Calculated properties

According to r²SCAN, the (10-10) surface of Ni2AuCuSn4 (P-3m1) (10.5 Å film) has a surface energy of 1.01 J/m2.
According to r²SCAN, a neutral S-on-Sb antisite (3-fold site) in a sheet of Sb2AsS2 (calculated in a cell of 30 atoms) has a work function of 4.94 eV.
According to GGA-PBEsol, a Sc dopant on a Zn site in wurtzite ZnSe (P63mc) (1 out of 24) (remark: doubtful: the moment doesn't fit the electron count, so bands are partly filled on this k-mesh) has a net spin moment of the cell of 0.733 μB and a largest spin moment on one atom of 0.377 μB.
According to HSE, the (0001) surface of CaAu3Zn3 (P63/m) (8.4 Å film) has a density of states within about 0.2 eV of the Fermi level of 0.331 states/eV per atom.
At the HSE level, BaGa3Al(100) surface (I4mm) (9.1 Å thin film) shows a calculated band gap of 0.00 eV.
At the r2SCAN+SOC level, MgLaRhGe2 (I-4m2) shows a density of states within about 0.4 eV of the Fermi level of 0.486 states/eV per atom.
At the r²SCAN level, Cd2SnO4(010) surface (C2/m) (8.2 Å thin film) shows an electron affinity of 4.76 eV.
According to HSE, Ba5Sr4 (I4/mmm) has a density of states within about 0.4 eV of the Fermi level of 1.240 states/eV per atom.